Computed values

r2SCAN+rVV10//rev-vdW-DF2 predicts that TiF on the Si/Ti-terminated (0001) surface of Ti5Si3 (remark: the same calculation in rev-vdW-DF2 missed its lab check; run without spin, with rev-vdW-DF2's change with spin added) has a formation energy E_f with respect to solid titanium and gaseous HF and H2 of -2.45 eV.

hybrid DFT (HSE06) gives interstitial H in amorphous In-Ga-Zn oxide (In:Ga:Zn = 1:3:6) (mean over 6 sites with 1 Ga + 1 Zn around the site, Fermi level at the conduction band minimum, against ½H2) (remark: a learned potential made the glass; not checked against measurements) an energy of formation at charge -1, taking only the hydride form for charge -1 of 0.95 eV.

DD-PBE0 gives an interstitially incorporated O2 molecule in amorphous indium-zinc oxide (In:Zn molar ratio of 1:1) (at a site beside a void where it rests at charge 0 as a triplet O2 molecule, with O bonded to Zn at 2.39 Å, and O bonded to Zn at 2.46 Å, Fermi level at the conduction band minimum, against O2 gas) (remark: a learned potential made the glass; not checked against measurements, and a related check on crystals missed; without dispersion; one site in one model) an E_f (q = 0) of 1.45 eV and an E_f (q = -1) of 0.53 eV.

optB88-vdW//rev-vdW-DF2 gives CHNHCHC adsorbed on Ni(111) (remark: the same calculation in rev-vdW-DF2 missed its lab check) a formation energy relative to CH4(g), NH3(g) and H2(g) of 3.90 eV.

r2SCAN+rVV10//rev-vdW-DF2 predicts that Ta(NH2)I4* on the N-terminated ε-TaN(10-11) surface (remark: the same calculation in rev-vdW-DF2 missed its lab check; some starts fell apart, so it may be short-lived) has a reaction energy to form it from solid tantalum and gaseous HI, NH3 and H2 of -9.67 eV.

DD-PBE0 gives Cl on O's site in amorphous Ga2O3 (at an O site originally bonded to Ga at 1.83 Å, Ga at 1.91 Å, Ga at 1.92 Å, Fermi level at the conduction band minimum, against ½Cl2 and ½O2) (remark: a learned potential made the glass; not checked against measurements; one site in one model) an E_f (q = +1) of 3.74 eV.

optB88-vdW//rev-vdW-DF2 predicts that surface-bound SiClF on silicon-terminated NiSi2(111) (remark: the same calculation in rev-vdW-DF2 missed its lab check) has a formation energy (gas-phase reference states: HF, SiH4, HCl, H2) of -2.32 eV.

RPBE//rev-vdW-DF2 gives OH on tetragonal WSi2(112) with Si termination (remark: the same calculation in rev-vdW-DF2 missed its lab check) a formation energy w.r.t. H2O(g) + H2(g) of -1.14 eV.

DD-PBE0 gives N on O's site in amorphous In-Ga-Zn oxide (In:Ga:Zn = 4:1:1) (at an O site originally bonded to In at 2.12 Å, In at 2.15 Å, In at 2.17 Å, In at 2.20 Å, Fermi level at the conduction band minimum, against ½N2 and ½O2) (remark: a learned potential made the glass; not checked against measurements, and a related check on crystals missed; one site in one model) an E_f (q = +1) of 5.77 eV and an E_f (q = -1) of 3.85 eV.

r2SCAN+rVV10//rev-vdW-DF2 predicts that CH3CH2C adsorbed on Ru/Si-terminated CsCl-type RuSi(110) (remark: the same calculation in rev-vdW-DF2 missed its lab check) has a formation energy w.r.t. CH4(g) + H2(g) of 2.75 eV.

optB88-vdW//rev-vdW-DF2 predicts that Al(Me-amd)(C2H5) adsorption on the Al/Sc-terminated (111) surface of Al3Sc (Me-amd: N,N'-dimethylacetamidinate) (remark: the same calculation in rev-vdW-DF2 missed its lab check) has a reaction energy to form it from solid aluminum and gaseous CH4, NH3 and H2 of 3.15 eV.

r2SCAN+rVV10//rev-vdW-DF2 gives cyclo[C(CH(CH3)2)CHCHC(CH2)CHCH]/Ru(0001) adsorption system (remark: the same calculation in rev-vdW-DF2 missed its lab check) a formation energy w.r.t. CH4(g) + H2(g) of 6.70 eV.

rev-vdW-DF2 gives CH3C(O)CHCHCHC adsorbed on the Rh(211) surface (remark: this method missed its lab check) a formation energy relative to CH4(g), H2O(g) and H2(g) of 4.49 eV.

HSE06 (relaxed in HSE06) gives interstitial Cl in amorphous Ga-Zn oxide (Ga:Zn = 2:1) (at a site where it rests at charge -1 as a chloride ion, with Cl bonded to Zn at 2.22 Å, Fermi level at the conduction band minimum, against ½Cl2) (remark: a learned potential made the glass; not checked against measurements; one site in one model) an E_f (q = -1) of -1.22 eV.

HISS predicts that N-doped amorphous In-Ga-O (one N_O, In:Ga = 2:1) (O site originally coordinated by two Ga (1.92, 1.94 Å) and one In (2.06 Å), Fermi level at the CBM, referenced to ½N2 and ½O2) (remark: a learned potential made the glass; not checked against measurements, and a related check on crystals missed; a single hole may be bound too weakly; one site in one model) has an E_f (q = 0) of 4.27 eV.

rev-vdW-DF2 predicts that CH3CCH2* on TiSi2(131) (C54 phase, Si/Ti termination, cell with a < b < c) (remark: this method missed its lab check) has a formation energy w.r.t. CH4(g) + H2(g) of 1.88 eV.

HSE06 (relaxed in HSE06) gives fluorine interstitial defect in amorphous In-Ga-Zn oxide of metal composition In:Ga:Zn = 1:1:4 (fluoride site at q = -1, F–Zn bond lengths 1.93 and 2.15 Å, Fermi level at the CBM, referenced to ½F2) (remark: a learned potential made the glass; not checked against measurements; one site in one model) an E_f (q = -1) of -3.09 eV.

rev-vdW-DF2 gives SiBr* on tetragonal MoSi2(110) (Mo/Si termination) (remark: this method missed its lab check; some starts fell apart, so it may be short-lived) a formation energy relative to SiH4(g), HBr(g) and H2(g) of -1.73 eV.

optB88-vdW//rev-vdW-DF2 predicts that CH3CH(O)CH2NCH2 adsorbed on Ni-terminated δ-Ni2Si(100) (axes b < a < c) (remark: the same calculation in rev-vdW-DF2 missed its lab check) has a formation energy (gas-phase reference states: CH4, NH3, H2O, H2) of 2.76 eV.

hybrid DFT (HSE06) predicts that oxygen vacancy (V_O) in amorphous indium zinc oxide with In:Zn = 5:1 (mean over 3 sites with 4 In around the O site, Fermi level at the conduction band minimum, against ½O2) (remark: a learned potential made the glass; not checked against measurements; some of its traps are shallow in r2SCAN, and may ionise in a larger cell) has an E_f (q = 0) of 3.25 eV.

optB88-vdW//rev-vdW-DF2 gives the cyclo[CH(SiH)CHCHCHCH] ring adsorbed on Si-terminated IrSi(011) (b < a < c setting) (remark: the same calculation in rev-vdW-DF2 missed its lab check) a formation energy relative to SiH4(g), CH4(g) and H2(g) of 3.78 eV.

HSE06 (relaxed in HSE06) predicts that a N2_i molecule in a-In-Ga-Zn-O at an In:Ga:Zn atomic ratio of 1:2:1 (next to a void, where at charge 0 it settles as molecular N2, one N forming a 2.36 Å bond to Zn and the other lacking metal bonds, Fermi level at the bottom of the conduction band, N2 gas as the reference state) (remark: a learned potential made the glass; not checked against measurements; without dispersion; one site in one model; includes a lasting rearrangement of the glass) has an E_f (q = 0) of 1.38 eV.

RPBE//rev-vdW-DF2 gives CHCHN on the Al/Ni-terminated (110) surface of NiAl (remark: the same calculation in rev-vdW-DF2 missed its lab check) a formation energy relative to CH4(g), NH3(g) and H2(g) of 3.95 eV.

r2SCAN+rVV10//rev-vdW-DF2 gives OC(O)CFO adsorbed on the Cu(111) surface (remark: the same calculation in rev-vdW-DF2 missed its lab check) a formation energy (gas-phase reference states: H2O, CH4, HF, H2) of 4.38 eV.

optB88-vdW//rev-vdW-DF2 predicts that TaCp(CO) adsorbed on Si-terminated TaSi2(10-12) (remark: the same calculation in rev-vdW-DF2 missed its lab check; the surface itself rearranges) has a reaction energy to form it from solid tantalum and gaseous CH4, H2O and H2 of 4.88 eV.

r2SCAN+rVV10//rev-vdW-DF2 gives CNH2 adsorbed on Si-terminated Mo5Si3(110) (remark: the same calculation in rev-vdW-DF2 missed its lab check) a formation energy relative to CH4(g), NH3(g) and H2(g) of 1.06 eV.

DFT (r2SCAN) predicts that F interstitial in low-density amorphous InGaZnO4 (5.53 g/cm³) (fluoride site at q = -1, F–Zn bond lengths 1.95 and 2.08 Å, Fermi level at the CBM, referenced to ½F2) (remark: a learned potential made the glass; not checked against measurements; one site in one model) has an E_f (q = -1) of -3.16 eV.

HSE06 (relaxed in HSE06) gives interstitial F in amorphous In-Ga-Zn oxide (In:Ga:Zn = 2:2:1) (at a site where it rests at charge -1 as a fluoride ion, with F bonded to In at 2.16 Å, In at 2.19 Å, In at 2.62 Å, Fermi level at the conduction band minimum, against ½F2) (remark: a learned potential made the glass; not checked against measurements; one site in one model) an E_f (q = -1) of -3.62 eV.

DFT (r2SCAN) predicts that extra H atom at an interstitial site near the amorphous HfO2/amorphous SiO2 interface (site in a-SiO2 at 0.5 Å from interface no. 2, bound to 1 O in the +1 state and to 1 Si in the -1 state, Fermi energy at the a-HfO2 valence band edge, vs. H2 molecules) (remark: one site in one model; not checked against measurements) has an E_f (q = +1) of -2.64 eV and an E_f (q = -1) of 3.85 eV.

r2SCAN+rVV10//rev-vdW-DF2 predicts that Mo(cyclo[CCHCHCHCHCH]) on the Mo(111) surface (remark: the same calculation in rev-vdW-DF2 missed its lab check) has a formation energy E_f with respect to solid molybdenum and gaseous CH4 and H2 of 5.20 eV.

r2SCAN+rVV10//rev-vdW-DF2 gives cyclo[C(CH3)CH2CH2CHCH] adsorbed on Si-terminated PtSi(011) (axes b < a < c) (remark: the same calculation in rev-vdW-DF2 missed its lab check) a formation energy w.r.t. CH4(g) + H2(g) of 4.41 eV.

DFT (r2SCAN) predicts that an interstitially incorporated H2 molecule in amorphous gallium-zinc oxide (Ga:Zn molar ratio of 1:5) (averaged over sites adjacent to voids, E_F at the CBM, relative to H2 gas) (remark: a learned potential made the glass; not checked against measurements) has a formation energy of the 0 charge state without dissociation of H2 of 0.05 eV.